Relaxed structures from a DFT study of these cases:
- W on Ga's site with added H near the interface of amorphous Al2O3 on amorphous InGa3Zn2O8
- W on Ga's site near the interface of amorphous Al2O3 on amorphous InGa3Zn2O8

They can include metastable forms and reference structures, such as a clean host or a free molecule. Learned potentials proposed many of the starting structures, and made any amorphous part.

A periodic cell (Al52Ga29In10O158WZn20, charge +2, net moment 1 μB), relaxed in HSE06:
270
Lattice="11 0 0 0 11 0 0 0 25.3497" pbc="T T T"
In 2.455 3.896 0.237
Ga 8.386 4.043 0.189
O 7.808 9.33 0.234
O 0.269 9.993 0.258
Zn 3.539 0.88 0.502
Zn 7.239 0.205 0.618
O 5.888 7.094 0.801
Ga 5.488 5.101 0.889
Ga 9.562 9.161 0.946
O 3.656 5.463 0.986
Ga 3.17 7.258 0.988
O 5.735 3.116 1.145
O 8.912 5.612 1.109
O 1.402 7.813 1.228
In 10.921 6.252 1.286
O 8.928 2.953 1.545
O 3.37 10.202 1.463
O 0.257 1.103 1.633
O 2.936 2.401 1.619
Zn 10.895 3.001 1.564
Zn 1.522 9.936 1.802
O 8.863 10.602 2.111
O 6.048 0.35 2.31
O 0.59 4.565 2.446
O 9.864 7.898 2.46
Ga 6.04 2.201 2.648
O 3.905 7.799 2.627
O 5.92 5.424 2.736
Ga 5.649 7.275 2.683
Zn 8.358 6.453 2.827
Ga 4.346 10.495 2.926
Ga 10.2 0.499 3.035
Zn 8.803 3.647 3.307
O 7.199 7.964 3.262
Ga 2.861 2.159 3.405
O 0.424 10.009 3.451
In 7.365 9.961 3.547
O 3.06 0.409 3.914
O 4.657 2.635 3.892
O 1.088 6.793 3.947
Ga 10.964 8.22 3.92
O 7.248 2.499 3.965
O 9.902 2.001 4.118
Zn 4.812 4.699 4.067
Ga 1.203 4.853 4.151
O 8.714 5.251 4.29
Zn 2.973 7.135 4.261
O 5.367 9.827 4.258
O 1.717 2.875 4.574
O 3.054 5.125 4.734
Zn 1.618 10.676 4.928
O 8.728 10.784 4.851
Ga 8.288 1.588 5.222
O 4.76 7.31 5.218
O 2.585 8.952 5.423
Ga 5.47 2.471 5.618
Ga 4.467 9.05 5.643
Zn 0.026 2.49 5.727
O 5.895 4.296 5.753
O 10.754 8.424 5.784
O 0.497 4.557 5.86
O 0.251 0.357 6.119
O 6.571 1.059 6.09
In 7.861 4.919 6.156
O 8.704 2.882 6.508
In 2.494 3.924 6.575
Zn 4.832 6.051 6.582
In 9.622 9.975 6.634
O 4.025 2.384 6.774
Ga 1.39 8.385 6.781
O 7.453 9.272 6.782
Zn 10.828 5.952 7.006
O 4.737 10.165 7.087
O 9.063 5.851 7.463
O 1.452 6.766 7.526
W 6.617 10.618 7.532
O 1.133 2.555 7.576
Zn 1.306 0.587 7.729
O 3.709 5.076 7.846
O 6.245 6.151 7.841
O 8.554 0.366 7.96
O 1.756 9.705 7.99
Ga 4.406 1.873 8.499
In 8.084 2.362 8.522
O 4.045 8.061 8.613
O 9.869 9.264 8.628
Ga 3.526 9.76 8.578
O 6.136 1.253 8.686
O 3.232 0.559 8.973
Ga 5.376 4.769 8.986
Zn 2.804 6.554 8.986
O 7.083 4.043 9.099
Ga 0.369 2.832 9.236
Zn 8.621 5.319 9.284
In 6.019 7.676 9.256
O 6.278 9.803 9.328
O 0.188 0.887 9.585
O 9.665 3.33 9.563
O 4.419 3.222 9.719
Ga 9.577 10.815 9.735
O 1.587 4.02 9.943
Ga 9.519 7.992 9.925
O 10.217 6.322 10.116
O 7.844 7.195 10.095
O 4.88 6.089 10.208
Zn 1.812 0.204 10.378
O 8.334 1.037 10.509
Zn 6.473 0.343 10.59
O 2.079 6.841 10.799
Ga 3.037 3.378 10.912
O 9.778 9.46 11.122
O 2.835 9.75 11.059
In 0.605 5.404 11.281
O 2.405 1.733 11.532
In 9.195 2.579 11.721
Zn 7.813 6.293 11.909
Ga 2.155 8.284 11.947
O 5.35 0.92 12.041
Ga 4.388 6.3 11.96
O 10.976 3.538 12.128
O 8.212 4.438 12.186
O 3.507 4.617 12.186
Zn 3.672 0.068 12.387
O 6.045 7.004 12.432
O 10.319 1.03 12.878
Ga 1.092 1.469 12.88
Ga 9.842 9.078 12.938
O 3.489 7.544 13.041
O 8.501 7.798 13.097
O 0.632 8.327 13.071
Ga 6.188 1.77 13.431
O 0.575 5.645 13.366
O 2.047 10.958 13.468
O 8.032 2.039 13.605
Ga 6.746 8.252 13.631
O 5.999 3.587 13.678
O 6.57 10.044 13.836
Al 0.142 4.035 13.911
Zn 4.133 4.029 13.862
Al 7.821 4.026 13.864
O 1.376 2.756 14.08
Al 0.705 7.057 14.347
O 9.706 10.003 14.518
Ga 9.442 0.913 14.629
O 9.513 3.955 14.635
O 7.488 5.555 14.822
Al 3.752 7.49 14.896
O 4.215 5.68 15.021
O 5.509 1.329 15.146
O 5.783 7.586 15.148
O 3.426 9.289 15.137
Al 2.055 10.427 15.146
O 2.108 6.782 15.308
O 10.346 7.26 15.405
Al 6.478 10.824 15.381
O 3.309 3.402 15.57
Al 5.877 5.76 15.662
Al 8.777 6.467 15.745
O 8.063 0.375 15.949
O 10.56 1.883 15.936
Al 1.486 2.481 15.855
O 0.83 4.273 15.881
Al 2.541 5.104 15.876
O 2.304 0.916 16.043
Al 9.973 8.965 16.016
O 0.73 9.605 16.037
O 8.279 8.182 16.12
Al 4.816 2.664 16.206
Al 9.836 3.545 16.419
O 5.843 4.093 16.51
O 5.774 9.771 16.578
Al 6.624 8.178 16.773
Al 4.109 9.333 16.784
O 8.148 2.86 16.992
O 9.04 5.169 16.96
O 4.073 7.612 17.014
O 6.726 6.332 17.215
Al 7.372 4.411 17.379
Al 8.028 1.204 17.509
O 2.618 5.28 17.618
O 4.362 1.895 17.678
O 2.942 10.167 17.672
O 1.613 2.544 17.774
Al 1.199 9.591 17.767
Al 2.736 0.99 17.915
O 10.246 9.098 18.085
O 10.399 3.465 18.236
Al 2.909 6.947 18.152
O 1.45 7.929 18.265
O 6.604 0.597 18.358
Al 1.267 4.308 18.365
O 9.434 0.808 18.498
Al 10.996 1.784 18.522
O 6.921 8.496 18.497
O 0.966 0.189 18.566
O 0.205 5.692 18.707
Al 9.536 5.037 19.012
Al 7.329 6.803 18.957
Al 10.822 7.412 18.998
O 7.588 4.737 19.112
O 9.071 6.839 19.117
Al 5.182 1.508 19.214
Al 9.531 10.233 19.328
Al 6.449 10.026 19.387
O 4.792 9.316 19.635
O 3.446 0.896 19.681
O 3.567 6.769 19.757
O 6.01 2.862 20.134
O 2.018 4.201 20.051
O 6.048 6.406 20.116
O 0.555 1.883 20.235
O 8.04 10.061 20.219
Al 1.074 0.127 20.443
Al 6.204 4.659 20.503
O 5.753 0.404 20.628
Al 4.982 7.802 20.624
O 2.177 9.7 20.595
O 0.234 7.479 20.723
O 10.526 10.297 20.742
Al 3.849 10.425 20.666
O 9.787 4.719 20.787
Al 3.043 5.468 20.796
Al 1.416 3.004 21.222
O 4.47 4.598 21.411
Al 6.61 1.742 21.45
Al 1.801 8.121 21.541
Al 0.169 5.79 21.555
O 6.32 8.558 21.604
O 8.297 2.216 21.943
O 1.926 6.248 21.889
O 3.682 8.157 21.895
Al 7.703 9.505 21.864
O 7.229 4.794 22.016
Al 8.822 3.973 22.077
O 1.08 0.383 22.232
O 2.803 2.403 22.189
O 0.596 4.012 22.362
O 3.976 10.875 22.494
Al 4.229 3.336 22.621
Al 10.711 10.165 22.551
O 9.197 9.025 22.697
O 7.17 0.003 22.845
O 5.708 2.39 22.827
Al 2.548 0.81 22.975
O 10.237 6.052 23.036
O 0.883 8.831 23.046
Al 6.659 5.722 23.412
Al 8.465 1.238 23.455
Al 4.24 7.873 23.509
Al 5.446 10.711 23.492
O 5.116 6.4 23.585
Al 9.413 7.472 23.561
O 10.019 0.477 23.817
O 9.248 3.836 23.859
O 7.72 7.052 23.93
Al 10.989 4.314 23.957
O 5.437 9.074 24.168
O 4.113 3.415 24.382
O 2.081 0.713 24.627
O 2.887 7.996 24.647
Al 5.814 2.54 24.714
O 7.569 1.823 24.849
O 6.683 4.525 24.794
Al 1.06 8.459 24.795
O 5.244 0.78 24.901
O 0.489 2.795 24.979
Al 6.7 8.105 24.964
Al 0.364 0.893 25.125
O 0.967 5.296 25.065
O 10.281 7.809 25.07
